DFT results

When monoclinic NaBiZr2O6 (space group C2/m, No. 12) is calculated with GGA-PBEsol, the E_f is -2.52 eV per atom.